DFT results

Task: estimate the TASK result for a Ga vacancy near the interface of SiO2 on GaN(1-100) (4.3 Å into the GaN from interface 2, at a site bonded to 4 N) (remark: one site in one model; a metastable level in HSE06; the defect moves or rebonds away from this site; the same calculation in HSE06 missed its lab check).
Answer: trap energy ET − EV for the +1/0 transition, with respect to the GaN valence band 0.19 eV

Q: What does hybrid DFT (HSE06) give for S on N's site with added H near the interface of Al2O3 on GaN(0001) (4.1 Å into the GaN from interface 1, the Ga face, (0001), of GaN against Al2O3) (remark: one site in one model; its depth differs with its charge; this method missed its lab check)?
A: The trap energy ET − EV for the +2/0 transition, with respect to the GaN valence band is 2.82 eV.

Task: estimate the DFT (r2SCAN) result for Fe_Ga near the Si3N4/GaN polar-face interfaces (3.2 Å into the GaN from interface 1, the Ga face, (0001), of GaN against Si3N4) (remark: one site in one model).
Answer: trap energy ET − EV for the 0/-1 transition, with respect to the GaN valence band 2.22 eV

Q: What does HISS give for a Ga vacancy near the interface of Al2SiO5 on GaN(0001) (3.5 Å into the GaN from interface 1, the Ga face, (0001), of GaN against Al2SiO5) (remark: one site in one model; the defect moves or rebonds away from this site; includes a wider rearrangement of the stack; the same calculation in HSE06 missed its lab check)?
A: The trap energy ET − EV for the +3/+2 transition, with respect to the GaN valence band is 1.78 eV, the trap energy ET − EV for the +2/-1 transition, with respect to the GaN valence band is 2.32 eV and the trap energy ET − EV for the +2/-2 transition, with respect to the GaN valence band is 2.33 eV.